Simulation summary

## MgZrCo2Ni2 [P-4m2], 2 + 2 superlattice
PBEsol+DMFT results
largest persistent d-electron local moment in the paramagnet: 0.348 μB
largest instantaneous d-shell moment m_inst: 1.458 μB
quasiparticle mass enhancement: 1.530

## orthorhombic HfRhPdAg [#47]
PBEsol+DMFT results
largest persistent d-electron local moment in the paramagnet: 0.006 μB
largest instantaneous d-shell moment m_inst: 1.158 μB
quasiparticle mass enhancement: 1.010

## monoclinic MnPtSe2S2 [#10], periodic 4/4 multilayer
PBEsol+DMFT results
largest persistent d-electron local moment in the paramagnet: 3.381 μB
largest instantaneous d-shell moment m_inst: 3.592 μB

## TaCoNiAl [P3m1], 3 + 3 superlattice
PBEsol+DMFT results
largest persistent d-electron local moment in the paramagnet: 0.524 μB
largest instantaneous d-shell moment m_inst: 1.467 μB
quasiparticle mass enhancement: 1.638

## MnCoN2 [P-4m2], 1 + 1 superlattice
PBEsol+DMFT results
largest persistent d-electron local moment in the paramagnet: 0.658 μB
largest instantaneous d-shell moment m_inst: 2.051 μB
quasiparticle mass enhancement: 1.718

## tetragonal VFePt2 [#123]
PBEsol+DMFT results
largest persistent d-electron local moment in the paramagnet: 1.374 μB
largest instantaneous d-shell moment m_inst: 2.219 μB
quasiparticle mass enhancement: 2.287

## orthorhombic Nb2Mo4Co3Ru3 [#25], periodic 1/1 multilayer
PBEsol+DMFT results
largest persistent d-electron local moment in the paramagnet: 0.316 μB
largest instantaneous d-shell moment m_inst: 1.770 μB
quasiparticle mass enhancement: 1.309

## A15 V3Al
PBEsol+DMFT results
largest persistent d-electron local moment in the paramagnet: 0.459 μB
largest instantaneous d-shell moment m_inst: 1.942 μB
quasiparticle mass enhancement: 1.414